Simulation summary

At the r²SCAN level, the (11-1) Ca2Fe7O11 surface [C2/m] (outermost layer FeO, subsurface Fe3O3 and, on the other side, outermost layer CaFeO2, subsurface O) shows a mean surface energy of 1.22 J/m² and a mean tensile surface stress averaged over directions of 0.8 N/m. At the r²SCAN level, the (110) weberite strontium pyroantimonate surface (outermost layer half a plane of O, subsurface O and 2 O) shows a mean surface energy of 1.16 J/m², a filled surface states above valence top of 0.87 eV and a mean tensile surface stress averaged over directions of 0.9 N/m. According to r²SCAN, the (111) La3Si6N11 surface [P4bm] (outermost layer half a plane of N, subsurface La and, on the other side, outermost layer half a plane of N, subsurface 2 La) has a mean surface energy of 1.72 J/m², an empty surface states below conduction bottom of 1.37 eV and a mean tensile surface stress averaged over directions of -0.1 N/m. At the r²SCAN level, the (111) surface of MgAg2Zn [Fm-3m] (ending in Ag over Zn and, on the other side, ending in Mg over Ag) shows a mean surface energy of 1.11 J/m² and a mean tensile surface stress averaged over directions of 1.3 N/m.